DFT results

TlAgSnBr6 [P-31c] by r2SCAN+rVV10 => zz component of the Tl electric-field-gradient tensor in its principal axis system -1.39 ×10²¹ V/m², asymmetry parameter η of the Tl EFG tensor 0.00, zz component of the Ag electric-field-gradient tensor in its principal axis system 1.84 ×10²¹ V/m², asymmetry parameter η of the Ag EFG tensor 0.00, zz component of the Sn electric-field-gradient tensor in its principal axis system -0.128 ×10²¹ V/m², asymmetry parameter η of the Sn EFG tensor 0.00
LiWP2O7 [P21] by r2SCAN+U shifted to the HSE06 gap => refractive index at 44° from [001] at a wavelength of 589 nm 1.70, refractive index for 589 nm light polarised at an angle of 25° to the a-axis 1.72, index of refraction along b at a wavelength of 589 nm 1.72
Sc₃HfZn₈ [No. 156] by r2SCAN => D(EF) with spin-orbit interaction 0.60 per eV per atom, E_coh (SOC) 2.83 eV atom⁻¹
Li2InIO6 [R3] by r2SCAN => average volume per atom 11 A^3/atom
Cs₂Rb₂BeAs₂ [No. 166] by r2SCAN+rVV10 shifted to the HSE06 gap => zero-frequency electronic refractive index 2.22, electronic part of the relative permittivity (εel) 4.94, index of refraction at 589 nm 2.65, long-wavelength birefringence 0.272, birefringence Δn at 589 nm 0.521, direct absorption onset at α = 1 μm⁻¹ 2.17 eV
La₆ZnSi₂ [No. 71] by r2SCAN => imaginary part of the interband dielectric function at 0.5 eV 76, imaginary part of the interband dielectric function at 0.75 eV 49, imaginary part of the interband dielectric function at 1 eV 39, imaginary part of the interband dielectric function at 1.25 eV 35, imaginary part of the interband dielectric function at 1.5 eV 26, imaginary part of the interband dielectric function at 2 eV 22
Co₅MnS₈ [No. 216] by HSE06 => calculated Eg (direct) 2.02 eV
Ba4CaMo3O12 [Immm] by r2SCAN+U => formation energy -2.8 eV atom⁻¹
niobium monoboride [No. 62] by r2SCAN => real part of the dielectric function at 633 nm 2.7, absorptive part ε2 of the complex permittivity for 633 nm light 24
ThVO₄Br [No. 12] by r2SCAN => hole eff. mass (c direction) 0.37 m_e
Pd3In2Bi2 [R-3m] by r2SCAN+rVV10 => palladium 4d density of states at the Fermi energy per eV per palladium atom 0.23, indium 5s density of states at the Fermi energy per eV per indium atom 0.069, indium 5p density of states at the Fermi energy per eV per indium atom 0.27, bismuth 6s density of states at the Fermi energy per eV per bismuth atom 0.045, bismuth 6p density of states at the Fermi energy per eV per bismuth atom 0.58
Th₁₁Ru₁₂C₁₈ [No. 217] by r2SCAN => D(EF) with spin-orbit interaction 0.34 per eV per atom